DFT results

1. otherwise clean GaN(10-10), strained by −3.0% in its plane, reaction CH3* + H* → CH4(g) (recombinative desorption) at two bonded surface atoms (Ga-CH3 and N-H), 1.24 nm² cell: RPBE//r2SCAN+rVV10 (remark: not checked against measurements) energy change of reaction, final state = separated products 1.15 eV, reaction energy to the adsorbed products, before desorption 1.28 eV, E_des (product) -0.13 eV
2. bare Mo(110) slab, reaction HfCl4 → HfCl3* + Cl*, 1.12 nm² periodic slab model: r2SCAN+rVV10 (remark: not checked against measurements; the product is barely a minimum) energy of the adsorbed products relative to the separated reactants -3.18 eV
3. Cl-passivated Si(100)-2×1 with each dimer atom bonded to one Cl, reaction SiH3Cl → SiH3* + Cl* (opening one of the surface's Si-Si bonds), 1.18 nm² periodic slab model: r2SCAN+rVV10 (remark: not checked against measurements) energy of the adsorbed products relative to the separated reactants 1.60 eV
4. bare Cu(111), reaction imidazole → N2C3H3* + H* (by N-H scission), 0.88 nm² cell: rev-vdW-DF2//r2SCAN+rVV10 (remark: not checked against measurements) energy of the adsorbed products relative to the separated reactants, with surface annealing -0.17 eV
5. bare Ru(0001) slab, reaction Ru(acac)2(CO)2 → Ru(acac)2(CO)* + CO* (Ru(acac)2(CO)2 = bis(acetylacetonato)dicarbonylruthenium), 1.57 nm² periodic slab model: r2SCAN+rVV10 (remark: not checked against measurements) energy of the adsorbed products relative to the separated reactants, with surface annealing -4.27 eV
6. H2O* + I* -> HI* + OH* step on the Si-terminated NiSi2(111) slab: RPBE//rev-vdW-DF2 (remark: not checked against measurements) energy of reaction with all species adsorbed separately 0.18 eV
7. methylated amorphous SiO2 as a model for SiOCH, with 2.8 Si–CH3 nm⁻² and 1.4 OH nm⁻², reaction O-H* + BuCHCH2 → O-(BuCHCH2·H)* (BuCHCH2 = 1-hexene), 1.45 nm² periodic slab model: HSE06-D3(BJ)//r2SCAN+rVV10 (remark: not checked against measurements; one patch of a glass that a learned potential made; the slab may have a lower form) energy of the adsorbed products relative to the separated reactants -1.22 eV
8. bare W(110) slab, reaction MoF6 → MoF5* + F* at a full inhibitor layer of trimethoxy(propyl)silane (bound by Si(nPr)(OMe)3 → SiC5H13O2* + CH2O* + ½ H2; 2.0 per nm²), less one molecule per cell,, 1.48 nm² periodic slab model: optB88-vdW//r2SCAN+rVV10 (remark: not checked against measurements; other bonds change too; the reference layer relaxed to a lower form) energy of the adsorbed products relative to the separated reactants -4.46 eV
9. dissociation of adsorbed CH3NH into adsorbed CH2NH and H on the N/Ti-terminated TiN(100) surface: optB88-vdW//rev-vdW-DF2 (remark: not checked against measurements) energy of reaction with all species adsorbed separately 1.04 eV
10. the reaction CH2CH* → C2H2* + H* on Si-terminated Mo3Si(110): r2SCAN+rVV10//rev-vdW-DF2 (remark: not checked against measurements) energy of reaction with all species adsorbed separately 0.33 eV
11. the reaction COH* → CO* + H* on Si-terminated tetragonal WSi2(112): rev-vdW-DF2 (remark: not checked against measurements) energy of reaction with all species adsorbed separately -0.54 eV
12. CH3C(CH3)N* + O* → CH3C(CH2)N* + OH* step on the (0001) surface of Co: RPBE//rev-vdW-DF2 (remark: not checked against measurements) energy of reaction with all species adsorbed separately 0.48 eV
13. the reaction cyclo[CH2CH2CHCHCH2CHCHCH]* → cyclo[CH2CHCHCHCH2CHCHCH]* + H* on Al-terminated θ-CuAl2(001): r2SCAN+rVV10//rev-vdW-DF2 (remark: not checked against measurements) energy of reaction with all species adsorbed separately 0.32 eV
14. surface step SiIOC(CH3)(CHC(CH3)(O))* → SiOC(CH3)(CHC(CH3)(O))* + I* on the Si-terminated CoSi2(111) surface: optB88-vdW//rev-vdW-DF2 (remark: not checked against measurements) energy of reaction with all species adsorbed separately 0.15 eV
15. bare Pt(111) slab, reaction [C6H7N]* + Ru(tmm)(CO)3 → [C6H7N]Ru(tmm)(CO)2* + CO (Ru(tmm)(CO)3 = tricarbonyl(trimethylenemethane)ruthenium) at a full inhibitor layer of aniline (bound by aniline → aniline*; 1.8 per nm²), 1.67 nm² periodic slab model: r2SCAN+rVV10 (remark: not checked against measurements) energy of the adsorbed products relative to the separated reactants -1.72 eV
16. amorphous MoO3 with 4.1 OH/nm² (model of the native oxide on Mo), reaction O-H* + MoOCl4 → O-MoOCl3* + HCl, 1.46 nm² periodic slab model: optB88-vdW//r2SCAN+rVV10 (remark: not checked against measurements; one patch of a glass that a learned potential made) net reaction energy with reactants and products at infinite separation -0.26 eV
17. amorphous Si3N4 with 4.3 NH2 and 4.3 NH per nm², carrying the product of Ru(dmbd)(CO)3 → Ru(dmbd)(CO)2* + CO, reaction Ru(dmbd)(CO)2* + H2 → Ru(dmbd)(CO)(H2)* + CO (with the co-reactant's H-H bond parted), 1.16 nm² periodic slab model: HSE06-D3(BJ)//r2SCAN+rVV10 (remark: not checked against measurements; its edge-sharing tetrahedra may be unusually reactive; one patch of a glass that a learned potential made; the slab has a lower form) energy of the adsorbed products relative to the separated reactants 1.16 eV, net reaction energy with reactants and products at infinite separation 1.30 eV, byproduct desorption energy, E_des 0.14 eV
18. reaction cyclo[C(CH3)(O)CHCHCHCH]* → (MeCp)* + O* on Rh(111): rev-vdW-DF2 (remark: not checked against measurements) energy of reaction with all species adsorbed separately -0.93 eV
19. dissociation step *CH2N(CH2)NH2 → *CH2NCH2 + *NH2 on the (111) facet of Ir: RPBE//rev-vdW-DF2 (remark: not checked against measurements) energy of reaction with all species adsorbed separately -0.51 eV
20. the reaction Al(CH3)2Cl* + TiBr4* → Al(CH3)2BrCl* + TiBr3* on Al-terminated Al3Ti(110): rev-vdW-DF2 (remark: this method puts whole depositions too far uphill; an adsorbate has partly split; the program warned about an electronic state) energy of reaction with all species adsorbed separately 0.13 eV